DFT results

Q: What does r2SCAN+rVV10//rev-vdW-DF2 give for the ring-opening step cyclo[C(CH)CCCCH(O)]* -> CHC(C)CH(O)CC* on the Ir(100) surface (remark: the same calculation in rev-vdW-DF2 missed its lab check)?
A: The transition-state energy relative to the adsorbed reactant is 0.81 eV.

Task: estimate the optB88-vdW//rev-vdW-DF2 result for HCHO* → HCO* + H* on Ru(0001) precovered with 0.6 cymene nm⁻² (1.59 nm² cell, cymene: p-cymene) (remark: the same calculation in rev-vdW-DF2 missed its lab check on clean surfaces' barriers).
Answer: transition-state energy relative to the adsorbed reactant 0.20 eV

Q: What does r2SCAN+rVV10//rev-vdW-DF2 give for the reaction CH3CH(CH3)OH* → CH3CH(CH3)O* + H* on Mo(110) precovered with 1.7 PhEt per nm² (1.75 nm² cell, PhEt: ethylbenzene) (remark: the same calculation in rev-vdW-DF2 missed its lab check on clean surfaces' barriers; the search may have missed a lower arrangement of the layer)?
A: The transition-state energy relative to the adsorbed reactant is 0.25 eV.

Task: estimate the optB88-vdW//rev-vdW-DF2 result for the reaction Rh(hfac)(CO)* → Rh(hfac)* + CO* on Rh(100) (hfac: hexafluoroacetylacetonate) (remark: the same calculation in rev-vdW-DF2 missed its lab check).
Answer: transition-state energy relative to the adsorbed reactant 0.45 eV

Q: What does RPBE//rev-vdW-DF2 give for the surface reaction Hf(HCl)(NH₂)Cl_ads → Hf(NH₂)Cl_ads + HCl_ads at the Hf/N-terminated (100) surface of HfN (remark: freeing the products takes more than this barrier; a reactant or product has no intact minimum; further bonds break past the saddle)?
A: The transition-state energy relative to the adsorbed reactant is 0.04 eV.

Q: What does RPBE//rev-vdW-DF2 give for *CH₃N(CH₃)CH₂C(CH₃)O → *CH₃CCH₂N(CH₃)CH₃ + *O on Ni₂Al₃(101̄1) (Al-terminated) (remark: the barrier may be far too high, as the path may not begin at the reactant's lowest pose)?
A: The transition-state energy relative to the adsorbed reactant is 1.12 eV and the transition-state energy relative to the gas-phase reactant is -0.62 eV.

Task: estimate the optB88-vdW//rev-vdW-DF2 result for the reaction Co(tmeda)Cl2* → CoCl2* + tmeda* on Co/Si-terminated CoSi(100) precovered with 20.5 Co per nm² (1.56 nm² cell, tmeda: tetramethylethylenediamine) (remark: the same calculation in rev-vdW-DF2 missed its lab check on clean surfaces' barriers; an adsorbed state may be short-lived; it may split as it lands; only an estimate, as no saddle converged).
Answer: transition-state energy relative to the adsorbed reactant 0.26 eV

Task: estimate the optB88-vdW//rev-vdW-DF2 result for the reaction Si2H6* → 2 SiH3* on Ni/Si-terminated NiSi(111) precovered with 6.9 Cl per nm² (1.16 nm² cell) (remark: the same calculation in rev-vdW-DF2 missed its lab check on clean surfaces' barriers; the surface itself rearranges; the layer rearranges into a higher form than its reference, and a lower one may exist; only an estimate, as no saddle converged).
Answer: transition-state energy relative to the adsorbed reactant 1.49 eV, activation energy of the reverse reaction from the separately adsorbed products 1.91 eV and transition-state energy relative to the gas-phase reactant 1.00 eV

Task: estimate the r2SCAN+rVV10//rev-vdW-DF2 result for the adsorbed-state dissociation Ti(CH₃CH(CH₂)O)* → Ti* + CH₃CH(CH₂)O* on Ti₅Si₃(0001) terminated by both Si and Ti (remark: the same calculation in rev-vdW-DF2 missed its lab check; run without spin, with rev-vdW-DF2's change with spin added; the barrier may be too low, as DFT didn't follow the whole path).
Answer: transition-state energy relative to the adsorbed reactant 1.45 eV

Q: What does RPBE//rev-vdW-DF2 give for the reaction cyclo[C(CH)CHCHCHCH]* → cyclo[CCHCHCHCH]* + CH* on Si-terminated HfSi(210) (axes b < c < a)?
A: The transition-state energy relative to the adsorbed reactant is 1.67 eV.

Q: What does RPBE//rev-vdW-DF2 give for the reaction Sc(Me-amd)Cp2* → Sc(cyclo[CCHCHCHCH])(Me-amd)(Cp)* + H* on Al/Sc-terminated Al3Sc(111) precovered with 2.5 CH3CH(CH2)CH3 per nm² (2.03 nm² cell, Me-amd: N,N'-dimethylacetamidinate) (remark: the reactant is unbound in this method, so this means little)?
A: The transition-state energy relative to the adsorbed reactant is 2.00 eV.

Task: estimate the optB88-vdW//rev-vdW-DF2 result for the reaction AlH3(N(CH3)3)* → AlH3* + N(CH3)3* on Al-terminated RuAl(100) precovered with 2.5 acac per nm² (1.61 nm² cell, acac: acetylacetonate) (remark: the same calculation in rev-vdW-DF2 missed its lab check on clean surfaces' barriers; the barrier may be too high, as the path starts above the reactants' lowest state).
Answer: transition-state energy relative to the adsorbed reactant 0.99 eV and transition-state energy relative to the gas-phase reactant -0.89 eV

Q: What does r2SCAN+rVV10//rev-vdW-DF2 give for the surface step Si(CH₃)₂(N(C(CH₃)(NCH₃))(CH₃))* → Si(CH₃)₂* + Me-amd* on Co(0001) (Me-amd: N,N'-dimethylacetamidinate) (remark: the same calculation in rev-vdW-DF2 missed its lab check)?
A: The transition-state energy relative to the adsorbed reactant is 0.36 eV.

Task: estimate the optB88-vdW//rev-vdW-DF2 result for the reaction Al(iPr-amd)(C2H5)* → Al(C2H5)* + iPr-amd* on Al/Cu-terminated η2-CuAl(001) (axes b < c < a) (iPr-amd: N,N'-diisopropylacetamidinate) (remark: the same calculation in rev-vdW-DF2 missed its lab check; a much lower path may exist).
Answer: transition-state energy relative to the adsorbed reactant 1.27 eV

Task: estimate the rev-vdW-DF2 result for the AlBrI₃* → AlI₃* + Br* step on Al-terminated D0₂₃-ZrAl₃(110) (remark: this method missed its lab check; only an estimate, as no saddle converged; further bonds break past the saddle).
Answer: transition-state energy relative to the adsorbed reactant 0.56 eV

Task: estimate the r2SCAN+rVV10//rev-vdW-DF2 result for the reaction AlH3(N(CH3)3)* → AlH2(N(CH3)3)* + H* on Al/Ni-terminated NiAl(110) precovered with 2.1 PF3 per nm² (in-plane cell area 0.94 nm²) (remark: the same calculation in rev-vdW-DF2 missed its lab check on clean surfaces' barriers).
Answer: transition-state energy relative to the adsorbed reactant 0.01 eV, transition-state energy relative to the gas-phase reactant -2.48 eV and ΔEa,app (covered − clean), with gas-phase reference states -0.22 eV

Task: estimate the optB88-vdW//rev-vdW-DF2 result for the reaction NiCp(NO)* → Ni(NO)* + (Cp)* on Ni-terminated δ-Ni2Si(100) (axes b < a < c) precovered with 22.9 Ni per nm² (1.05 nm² cell) (remark: the same calculation in rev-vdW-DF2 missed its lab check on clean surfaces' barriers; the saddle has no imaginary mode on a rigid slab).
Answer: transition-state energy relative to the adsorbed reactant 0.14 eV and transition-state energy relative to the gas-phase reactant -3.59 eV

Q: What does optB88-vdW//rev-vdW-DF2 give for the reaction Ni(CH2CHCH2)* → Ni(CH2CHCH)* + H* on Ni(111) (remark: the same calculation in rev-vdW-DF2 missed its lab check)?
A: The transition-state energy relative to the adsorbed reactant is 0.74 eV.

Q: What does r2SCAN+rVV10//rev-vdW-DF2 give for the reaction Cu(hfac)(cod)* → Cu(cod)* + hfac* on Al-terminated θ-CuAl2(001) precovered with 13.7 H per nm² (1.83 nm² cell, cod: 1,5-cyclooctadiene, hfac: hexafluoroacetylacetonate) (remark: the same calculation in rev-vdW-DF2 missed its lab check on clean surfaces' barriers; the surface itself rearranges; the layer rearranges into a higher form than its reference, and a lower one may exist; an adsorbed state may be short-lived; it may split as it lands; the barrier may be too high, as the path starts above the reactants' lowest state; the saddle has no imaginary mode on a rigid slab; may include a further rebuilding of the surface)?
A: The transition-state energy relative to the adsorbed reactant is 0.76 eV.

Q: What does rev-vdW-DF2 give for the surface reaction SiN(CH₃)₂_ads → N(CH₃)₂_ads + Si_ads on CoSi₂(110) terminated by both Co and Si atoms (remark: this method missed its lab check)?
A: The transition-state energy relative to the adsorbed reactant is 1.02 eV.

Q: What does optB88-vdW//rev-vdW-DF2 give for the reaction AlI3* → AlI2* + I* on Al/Rh-terminated RhAl(110) precovered with 15.8 Al per nm² (1.01 nm² cell) (remark: the same calculation in rev-vdW-DF2 missed its lab check on clean surfaces' barriers; the surface itself rearranges)?
A: The transition-state energy relative to the adsorbed reactant is 0.15 eV and the transition-state energy relative to the gas-phase reactant is -2.40 eV.